DFT results

* LaLuTa2O8 (P2, #3): LAK (remark: doubtful: it includes the strain energy of another functional's geometry) enthalpy of mixing ΔH_mix from the P2/c end members LuTaO4 and LaTaO4 21.79 meV per atom